Calculated properties

CaMgCu (Pbcm) by MACE-MPA-0 (machine-learned potential) -> G_Hill 18.23 GPa, Young's modulus (Voigt–Reuss–Hill average) 46.60 GPa, Poisson's ratio (Voigt–Reuss–Hill average) 0.278, longitudinal sound speed in the polycrystalline material 4.438 km/s, v_t (polycrystal) 2.461 km/s, Θ_D (elastic) 284.8 K
SrAu3Si2 (P-1), Sn at the Si position (6-fold site), 1 in 8 by GGA-PBEsol -> electronic density of states near the Fermi level (within about 0.4 eV) 0.367 states/eV per atom
InGaAlP3 (Cc) by PET-OMat-S+D3(BJ) (machine-learned potential) (remark: without LO-TO splitting) -> highest phonon wavenumber at q = 0 (without LO–TO splitting) 441 cm^-1
SrAu2Zn2 (I4/mmm), (100) facet, 6.3 Å film by HSE06 (remark: doubtful: it includes the strain energy of another functional's geometry) -> surface energy 0.78 J/m²
ZrIrP (Pnma) by GGA-PBEsol -> minimum optical phonon frequency ω_min at the Γ point (imaginary modes negative) 71.56 cm^-1
In4Se3S (Pmm2), neutral Li interstitial, 32-atom cell by LDA -> calculated largest energy gap near the Fermi level 0.273 eV, calculated energy gap between occupied and unoccupied states 0.000 eV
ordered Hf0.5Zr0.5Ir3 (P4/mmm), vanadium at the Zr position, 1 in 4 by PET-MAD-S 1.6 (machine-learned potential) -> substitutional energy 1.12 eV
Ni2InO4 (I41/amd), S substituting for O, 1 in 16 by r²SCAN -> electronic density of states near the Fermi level (within about 0.4 eV) 0.312 states/eV per atom, spin polarization around the Fermi energy 98.83 %, net spin magnetization integrated over the cell 12 μ_B, maximum local spin moment 1.565 μ_B
Cd2GeAs4 (Pnma), Mn at the Cd position, 1 in 8 by HSE06 -> calculated largest energy gap near the Fermi level 0.626 eV, calculated energy gap between occupied and unoccupied states 0.626 eV, net spin magnetization integrated over the cell 5 μ_B, maximum local spin moment 4.438 μ_B
Cu2Al (P-3m1) by r²SCAN+D3(BJ)-ATM -> electronic density of states near the Fermi level (within about 0.2 eV) 0.213 states/eV per atom
HfMoZr2Se8 (C2/m) by r²SCAN+rVV10 -> formation energy -1.23 eV/atom
Y5Bi4Se (I4/m), (100) facet, 19.4 Å film by HISS (remark: doubtful) -> electronic density of states near the Fermi level (within about 0.2 eV) 0.266 states/eV per atom
Ta2Mo5 (R-3m) by MACE-MPA-0 (machine-learned potential) -> minimum optical phonon frequency ω_min at the Γ point (imaginary modes negative) 140.3 cm^-1
LaRhNiAl2 (P4/nmm), (100) facet, 6.4 Å film by HSEsol (remark: doubtful) -> electronic density of states near the Fermi level (within about 0.2 eV) 0.557 states/eV per atom
ordered Hf0.6Ti0.4S2 (C2/m) by rVV10 (remark: doubtful) -> average electron effective mass 0.84 m0
TaRu2Rh (P4/mmm), neutral Rh on the Ta site, 32-atom cell, from the pure elements by rev-vdW-DF2 (remark: doubtful: it includes the strain energy of another functional's geometry) -> defect formation enthalpy ΔH_f 1.89 eV